First-principles data

Within r2SCAN+rVV10, the etch step *GaCl + HCl(g) → *GaCl-Cl + H (on 1 As), where Cl is shared with Ga (HCl splitting its H-Cl bond; once the site has reacted with 1 HCl) on pristine GaAs(110) (1.35 nm² cell) (remark: the molecule first splits at other atoms; the saddle covers only a later part of the step) is found to have a μ⊥(TS) − μ⊥(initial surface) per cell, positive toward the vacuum of -0.04 e Å.
Na on the Zr site in ZrO2 (space group Pca21, No. 29) (with the pure elements as reservoirs) was studied in HSE06 (remark: a hybrid suits this metal reservoir poorly; not checked against measurements), where its E_f(q = +1, EF = E_VBM) equals 9.96 eV.